Simulation summary

formula; case; functional; remark; lattice thermal conductivity at 300 K (with only the defect's force-constant change, as if it had no mass) [W/(m K)]
3C-carborundum; Feᵢ center, defects of charge +2 at 1 × 10²⁰ cm⁻³, no scattering by free electrons or holes; PBEsol (partly with r2SCAN force constants) + T-matrix and Boltzmann transport; "the same calculation in r2SCAN missed its lab check on dopants that give free carriers; the defect's scattering is probably a little low; may not be converged in the phonon mesh"; 327